Calculated properties

Formula; System; Functional; Normal stress (at 0% strain) [GPa]; Normal stress (at 3% strain) [GPa]; Normal stress (at 6% strain) [GPa]; Normal stress (at 9% strain) [GPa]; Normal stress (at 12% strain) [GPa]; Normal stress (at 15% strain) [GPa]
fcc Cu Σ5(210)[001] symmetric tilt grain boundary with substitutional Mn; 0.14 nm² of GB area per Mn atom, stretched perpendicular to the GB plane at 0 K, in-plane lattice parameters fixed, bicrystal of 30 sites, 3.6 Å minimum width, GBs 12 Å apart, strain measured from the undoped bicrystal length, tension taken as positive; DFT (r2SCAN); -4.2; 1.5; 6.3; 10.5; 13.8; 16.4